Computed values

We ran optB88-vdW//rev-vdW-DF2 on the surface reaction cyclo[CH2CH2CH2CHCHCH](ads) → chd(ads) + H(ads) on Ir(211) (chd: 1,3-cyclohexadiene) (remark: the same calculation in rev-vdW-DF2 missed its lab check) and found that its activation barrier from the adsorbed reactant is 0.47 eV. When the surface reaction HCN_ads → CN_ads + H_ads on single-crystal Rh(211) is calculated with r2SCAN+rVV10//rev-vdW-DF2 (remark: the same calculation in rev-vdW-DF2 missed its lab check; the slab's lower magnetic state isn't used), the activation barrier from the adsorbed reactant is 0.35 eV and the energy of the transition state relative to the gas-phase reactant is -2.20 eV.